{"formula": "gas-phase reaction TiH(NMe2)3 → Ti(NMe2)3 + H", "xc": "ωB97M-V//PBE0-D3(BJ)", "remark": "not checked against measurements", "bond-breaking enthalpy at 298 K [kJ mol⁻¹]": 278.6, "ΔG_r at 298 K and 1 bar [kJ mol⁻¹]": 243, "ΔG_r at 500 K and 1 bar [kJ mol⁻¹]": 219, "ΔG_r at 700 K and 1 bar [kJ mol⁻¹]": 195}
{"formula": "gas-phase reaction GaMe2(NCO) → GaMe2 + NCO", "xc": "CCSD(T)//PBE0-D3(BJ)", "remark": "not checked against measurements", "bond-breaking enthalpy at 298 K [kJ mol⁻¹]": 459.9}
{"formula": "gas-phase reaction Ag(guan) → Ag + guan", "case": "guan: N,N'-diisopropyl-2-dimethylamidoguanidinato", "xc": "r2SCAN-D4//PBE0-D3(BJ)", "remark": "not checked against measurements", "bond-breaking enthalpy at 298 K [kJ mol⁻¹]": 176.6}
{"formula": "gas-phase reaction Ga(acac)3 → Ga(acac)2 + acac", "case": "acac: acetylacetonato", "xc": "PBE0-D3(BJ)", "remark": "not checked against measurements", "bond-breaking enthalpy at 298 K [kJ mol⁻¹]": 376.7, "entropy of reaction, ΔS_rxn (T = 298 K, P = 1 bar) [J/(mol K)]": 209}
{"formula": "gas-phase reaction Ga(allyl) → Ga + allyl", "xc": "r2SCAN-D4//PBE0-D3(BJ)", "remark": "not checked against measurements", "bond-breaking enthalpy at 298 K [kJ mol⁻¹]": 214.6}
{"formula": "gas-phase reaction GeMe3Br → GeMe2Br + Me", "xc": "CCSD(T)//PBE0-D3(BJ)", "bond-breaking enthalpy at 298 K [kJ mol⁻¹]": 336.5}
{"formula": "gas-phase reaction InH3(NH3) → InH3 + NH3", "xc": "CCSD(T)//PBE0-D3(BJ)", "bond-breaking enthalpy at 298 K [kJ mol⁻¹]": 72.0}
{"formula": "gas-phase reaction GaCl2(NiPr2) → GaCl2 + NiPr2", "xc": "ωB97M-V//PBE0-D3(BJ)", "remark": "not checked against measurements", "bond-breaking enthalpy at 298 K [kJ mol⁻¹]": 305.4, "ΔG_r at 298 K and 1 bar [kJ mol⁻¹]": 246, "ΔG_r at 500 K and 1 bar [kJ mol⁻¹]": 204, "ΔG_r at 700 K and 1 bar [kJ mol⁻¹]": 163}
{"formula": "gas-phase reaction Sn(iPrCp)2 → Sn(iPrCp) + iPrCp", "xc": "CCSD(T)//PBE0-D3(BJ)", "remark": "not checked against measurements", "bond-breaking enthalpy at 298 K [kJ mol⁻¹]": 279.0}
{"formula": "the gas-phase reaction InHBr2 → InHBr + Br", "xc": "CCSD(T)//PBE0-D3(BJ)", "remark": "not checked against measurements", "bond-breaking enthalpy at 298 K [kJ mol⁻¹]": 331.4}
{"formula": "gas-phase reaction MoCl(OiPr)4 → Mo(OiPr)4 + Cl", "xc": "ωB97M-V//PBE0-D3(BJ)", "remark": "a ground state's spin is unsure", "bond-breaking enthalpy at 298 K [kJ mol⁻¹]": 323.8, "ΔG_r at 298 K and 1 bar [kJ mol⁻¹]": 280, "ΔG_r at 500 K and 1 bar [kJ mol⁻¹]": 250, "ΔG_r at 700 K and 1 bar [kJ mol⁻¹]": 221}
{"formula": "the gas-phase reaction MoCl5(OEt) → MoCl5 + OEt", "xc": "PBE0-D3(BJ)", "remark": "not checked against measurements", "bond-breaking enthalpy at 298 K [kJ mol⁻¹]": 178.3, "entropy of reaction, ΔS_rxn (T = 298 K, P = 1 bar) [J/(mol K)]": 193}